ScZr2Zn5 (space group I4/mmm) by LDA (remark: doubtful: it includes the strain energy of another functional's geometry) => formation energy per atom -0.3 eV per atom
MoMnAs (space group F4̄3m, no. 216) by LDA (remark: doubtful: it includes the strain energy of another functional's geometry) => formation energy per atom -0.2 eV per atom
Nb₂Pt₂Se₃STe₄, two-dimensional structure by r2SCAN => formation energy per atom -0.5 eV per atom
W₃ReSe₄Te₄ (space group Imm2, no. 44) by optB88-vdW (remark: doubtful: it includes the strain energy of another functional's geometry) => formation energy per atom -0.2 eV per atom
ZrGeO₄ (zirconium germanate) (space group I4₁/amd, no. 141) by SCAN => formation energy per atom -2.8 eV per atom
Ca₂NBr (calcium nitride bromide) (space group R3̄m, no. 166) by LDA (remark: doubtful: it includes the strain energy of another functional's geometry) => formation energy per atom -1.8 eV per atom
orthorhombic antimony sulfide by rev-vdW-DF2 => formation energy per atom -0.4 eV per atom [experimental value: formation enthalpy = -36 kcal/mol (298 K)]
HfZrSn2S8 (space group P2/m) by rev-vdW-DF2 => formation energy per atom -1.1 eV per atom
BaScAuSe₃ (space group P2₁/m, no. 11) by LDA (remark: doubtful: it includes the strain energy of another functional's geometry) => formation energy per atom -1.4 eV per atom
Hf₂IrPd (space group C2/m, no. 12) by r2SCAN => formation energy per atom -0.9 eV per atom
Ca₃MgNb₂N₆ (space group P1, no. 1) by HSE06 (remark: doubtful: it includes the strain energy of another functional's geometry) => formation energy per atom -1.2 eV per atom
NaCuAgPS₄ (space group I4̄, no. 82) by HSE06 => formation energy per atom -0.6 eV per atom
V₂Pt₉Ga (space group P4/mmm, no. 123) by MS1 (remark: doubtful: it includes the strain energy of another functional's geometry) => formation energy per atom -0.6 eV per atom
AgGe2As3 (space group Cc) by PBEsol => formation energy per atom 0.1 eV per atom
In₃GaAl₂P₆ (space group Cm, no. 8) by SCAN+rVV10 (remark: doubtful: it includes the strain energy of another functional's geometry) => formation energy per atom -0.5 eV per atom
BeZn₄Te₅ (space group I4̄, no. 82) by r2SCAN => formation energy per atom -0.5 eV per atom
Fe₂CoNiGe₈ (space group Immm, no. 71) by PET-OMat-S (machine-learned potential) => formation energy per atom 0.0 eV per atom
Na₃Ba₃SbBi₂ (space group P6̄2m, no. 189) by vdW-DF-cx => formation energy per atom -0.8 eV per atom
HfZr3Sn2S4Se8 (space group Cm) by rev-vdW-DF2 => formation energy per atom -1.1 eV per atom
MnFe4Ni (space group Amm2) by HSE06 (remark: doubtful: it includes the strain energy of another functional's geometry) => formation energy per atom 0.1 eV per atom
MgGaAlSe₂Te₂ (space group P1, no. 1) by r2SCAN => formation energy per atom -0.8 eV per atom
KFeAgF₆ (space group C2, no. 5) by optB88-vdW (remark: doubtful: it includes the strain energy of another functional's geometry) => formation energy per atom -2.2 eV per atom
V2CAs2 (space group R-3m), sheet, 1 layer by r²SCAN+D3(BJ) => formation energy per atom -0.4 eV per atom
CuAg3Al3 (space group R3) by PET-MAD-S 1.6 (machine-learned potential) => formation energy per atom 0.0 eV per atom
Pd₅PtSn₈ (space group P2/m, no. 10) by r2SCAN (remark: doubtful: it includes the strain energy of another functional's geometry) => formation energy per atom -0.4 eV per atom
LuCu₂Si₂ (space group I4/mmm, no. 139) by r²SCAN+SOC => formation energy per atom -0.6 eV per atom
ZrS2 (space group Fd-3m) by HSE06 => formation energy per atom -1.7 eV per atom [experimental value: ZrS2 (hexagonal, P-3m1): formation enthalpy = -577.4 kJ/mol (298 K)]
CdMg₄ZnO₆ (space group Cm, no. 8) by MACE-MPA-0+D3(BJ) (machine-learned potential) => formation energy per atom -2.3 eV per atom
ZrNbO₄ (space group I4₁md, no. 109) by SevenNet-0 (machine-learned potential) => formation energy per atom -2.9 eV per atom
Ni₆GeTe₂ (space group I4mm, no. 107) by HSE06 (remark: doubtful: it includes the strain energy of another functional's geometry) => formation energy per atom -0.2 eV per atom
Ba2AuSi (space group R3m) by HSE06 (remark: doubtful: it includes the strain energy of another functional's geometry) => formation energy per atom -0.5 eV per atom
CoSbP (space group P2₁/c, no. 14) by HSE06 => formation energy per atom -0.3 eV per atom